Simulation summary

[r²SCAN+rVV10] ScIn3Se6 (R3): Eb (hydrogenic donor) = 3.3 meV, effective donor Bohr radius aD = 96.5 angstrom, static relative permittivity εr screening a point charge = 22.7